Calculated properties

A free-standing (100) slab, 0.77 nm thick, of nickel monosilicide (space group Pnma, no. 62) (12 atomic layers thick, terminated on each side by Si 0.87 Å above the next Ni plane before relaxation, ordered top-side O adsorption at 5.4×10¹⁴ atoms/cm², [010] transport at 300 K) was studied in DFT-r2SCAN (remark: not checked against measurements), where its ballistic conductance per width (Fermi level shifted by -0.2 eV) equals 6.93 G₀/nm, its ballistic conductance per width (Fermi level shifted by -0.1 eV) equals 7.37 G₀/nm, its ballistic conductance per width (Fermi level shifted by +0.1 eV) equals 5.96 G₀/nm and its ballistic conductance per width (Fermi level shifted by +0.2 eV) equals 5.87 G₀/nm.
the product complex for the gas-phase ligand-exchange reaction RhF6 + Al(CH3)3 → Rh(CH3)F5 + Al(CH3)2F (quartet state) was studied in ωB97M-V//ωB97X-D3(BJ) (remark: not checked against measurements), where its enthalpy at 298 K relative to the separated reactants equals -694.1 kJ/mol.
Within transition-state theory with Eckart tunneling on ωB97M-V//ωB97X-D3(BJ), the gas-phase reaction Al(CH3CH(CH3)O)(CH3)2 + Si(OCH3)(OSiH3)3 → Al(CH3CH(CH3)O)(CH3O)(CH3) + Si(CH3)(OSiH3)3 (second reactant: a molecular model of a methoxy group; surface modeled: silica) (remark: not checked against measurements) is found to have a log10 of the rate constant in cm³ molecule⁻¹ s⁻¹ (100 °C, high-pressure limit) of -22.4, a log10 of the rate constant in cm³ molecule⁻¹ s⁻¹ (200 °C, high-pressure limit) of -21.7, a log10 of the rate constant in cm³ molecule⁻¹ s⁻¹ (300 °C, high-pressure limit) of -21.2 and a log10 of the rate constant in cm³ molecule⁻¹ s⁻¹ (400 °C, high-pressure limit) of -20.8.
One He atom in porous organosilicate glass (SiCOH) with a CH3:Si ratio of 2:3 (Si27C18O45H54 model) was studied in PBE0-D3(BJ) on r²SCAN+rVV10 geometries (remark: not checked against measurements; the glass is a bond-switching model), where its solution energy at the lowest site (from the free gas, negative if bound, median over 5 cells) equals -0.04 eV.